Simulation summary

VRu3Si2 (space group P-3m1)
functional: r²SCAN
density ρ: 8.97 g/cm3
decomposition energy (negative if stable): 12 meV per atom
cohesive energy: 6.12 eV per atom
electronic density of states at the Fermi level N(E_F): 0.46 per eV per atom

Cu5GaO3S (space group P21/c, monoclinic)
functional: r2SCAN+rVV10
density ρ: 6.21 g/cm3
decomposition energy (negative if stable): 63 meV per atom
cohesive energy: 4.33 eV per atom

GeMo2N4 (space group Cmc21)
functional: r²SCAN
density ρ: 7.04 g/cm3
decomposition energy (negative if stable): 53 meV per atom
cohesive energy: 5.28 eV per atom
electronic density of states at the Fermi level N(E_F): 0.13 per eV per atom

Mn3CuPo4 (space group I-42m)
functional: r²SCAN
density ρ: 6.74 g/cm3
decomposition energy (negative if stable): 130 meV per atom
cohesive energy: 2.94 eV per atom
electronic density of states at the Fermi level N(E_F): 0.31 per eV per atom